Calculated properties

r2SCAN meta-GGA run on Pt3Si4 (space group C2/m) finished: E_f = -0.54 eV atom⁻¹
r2SCAN shifted to the HSE06 gap run on La5O4(TeO3)2Br3 (space group C2/m) finished: static refractive index n(0) = 2.00, electronic dielectric constant = 4.01, refractive index at 589 nm = 2.05, optical anisotropy Δn in the long-wavelength limit = 0.081, Δn(589 nm) = 0.090, Abbe number = 28
r2SCAN meta-GGA run on Mg2ZrIn3 (space group Cmmm) finished: average Bader charge of Mg = 1.48 e, average Bader charge of Zr = 0.77 e, average Bader charge of In = -1.24 e
r2SCAN meta-GGA run on Li4HoEr3S8 (space group R-3m) finished: Ho 5d PDOS per atom integrated over occupied states = 1.9, Er 5d PDOS per atom integrated over occupied states = 1.8, S 3p PDOS per atom integrated over occupied states = 4.9, mean energy of the filled sulfur 3p states measured from the valence band edge = -1.83 eV
r2SCAN+U run on RbBaUI6 (space group P-31c) finished: Rb-site V_zz = 0.37 ×10²¹ V/m², Rb quadrupolar asymmetry parameter η_Q = 0.00, modulus of the rubidium nuclear quadrupole coupling e²Qq/h = 1.21 MHz, maximum rubidium nuclear quadrupole resonance (NQR) frequency = 0.603 MHz, Ba-site V_zz = 2.39 ×10²¹ V/m², Ba quadrupolar asymmetry parameter η_Q = 0.00
r2SCAN+rVV10 run on La3Au2As4 (space group C2/m) finished: bulk modulus = 69 GPa
r2SCAN+rVV10 run on Y2PI2 (space group P-3m1) finished: Fermi-level DOS projected onto Y 4d orbitals (per eV per Y atom) = 0.59, Fermi-level DOS projected onto P 3p orbitals (per eV per P atom) = 0.052, Fermi-level DOS projected onto I 5p orbitals (per eV per I atom) = 0.052
r2SCAN+rVV10 run on C22H18N4O2S2 (space group P-1) finished: E_f = -0.10 eV atom⁻¹
r2SCAN+U run on In2UCl6 (space group P21/c) finished: Cl 3p PDOS per atom integrated over occupied states = 5.3, mean energy of the filled chlorine 3p states measured from the valence band edge = -2.56 eV
r2SCAN meta-GGA run on Ni2Rh9Cu (space group P4/mmm) finished: average Bader charge of Ni = 0.29 e, average Bader charge of Rh = -0.09 e, average Bader charge of Cu = 0.25 e
r2SCAN+U run on Rb2NiF6 (space group Fm-3m) finished: shear modulus of elasticity = 10.3 GPa, modulus of elasticity in tension = 26.7 GPa, Poisson ratio = 0.30, crystal density = 3.84 g/cm³, bulk modulus under hydrostatic loading = 22.2 GPa, A^U = 0.02
r2SCAN meta-GGA run on RbAsSeO6 (space group P312) finished: effective hole mass parallel to the ab plane = 7.2 mₑ